Computed values

r²SCAN predicts that PdAu7In4 (P-1) has a per-atom electron population of the occupied In(5p) states of 2.1 and a band center ε_5p − E$_F$ of occupied In states of -3.85 eV.
r²SCAN predicts that RhSbS (P2$_1$3) has a per-atom electron population of the occupied Rh(4d) states of 8.2, a centre of gravity of the occupied Rh 4d states with respect to the top of the valence band of -2.35 eV, a per-atom electron population of the occupied Sb(5s) states of 1.6, a centre of gravity of the occupied Sb 5s states with respect to the top of the valence band of -9.03 eV, a per-atom electron population of the occupied Sb(5p) states of 2.9 and a centre of gravity of the occupied Sb 5p states with respect to the top of the valence band of -3.22 eV.
r²SCAN gives Na2LaBiO4 (P2/m) a per-atom electron population of the occupied Bi(6p) states of 1.4, a centre of gravity of the occupied Bi 6p states with respect to the top of the valence band of -3.81 eV, a per-atom electron population of the occupied O(2p) states of 5.0 and a centre of gravity of the occupied O 2p states with respect to the top of the valence band of -2.26 eV.
r²SCAN+rVV10 predicts that RuK$_2$ONBr$_5$ (Pnma) has a per-atom electron population of the occupied N(2p) states of 2.6, a centre of gravity of the occupied N 2p states with respect to the top of the valence band of -8.06 eV, a per-atom electron population of the occupied Br(4p) states of 5.5 and a centre of gravity of the occupied Br 4p states with respect to the top of the valence band of -1.88 eV.
r²SCAN predicts that YScTeS (R3m) has a per-atom electron population of the occupied Y(4d) states of 2.3, a per-atom electron population of the occupied Sc(3d) states of 2.0, a band center ε_3d − E$_F$ of occupied Sc states of -2.75 eV, a per-atom electron population of the occupied Te(5s) states of 1.7, a band center ε_5s − E$_F$ of occupied Te states of -12.48 eV and a per-atom electron population of the occupied Te(5p) states of 4.6.
r²SCAN+rVV10 gives C$_6$N$_2$Se$_2$S$_2$Cl$_2$ (P2$_1$/c) a per-atom electron population of the occupied S(3p) states of 3.9, a centre of gravity of the occupied S 3p states with respect to the top of the valence band of -4.27 eV, a per-atom electron population of the occupied Cl(3p) states of 5.0 and a centre of gravity of the occupied Cl 3p states with respect to the top of the valence band of -4.70 eV.
r²SCAN predicts that PdVS2 (R-3m) has a per-atom electron population of the occupied Pd(4d) states of 9.2, a band center ε_4d − E$_F$ of occupied Pd states of -2.18 eV, a per-atom electron population of the occupied V(3d) states of 3.9, a band center ε_3d − E$_F$ of occupied V states of -2.67 eV, a per-atom electron population of the occupied S(3p) states of 4.5 and a band center ε_3p − E$_F$ of occupied S states of -4.40 eV.
r²SCAN gives ScPrSi (I4/mmm) a per-atom electron population of the occupied Pr(5d) states of 2.2, a band center ε_5d − E$_F$ of occupied Pr states of -1.58 eV, a per-atom electron population of the occupied Sc(3d) states of 1.8, a band center ε_3d − E$_F$ of occupied Sc states of -1.48 eV, a per-atom electron population of the occupied Si(3p) states of 3.3 and a band center ε_3p − E$_F$ of occupied Si states of -1.97 eV.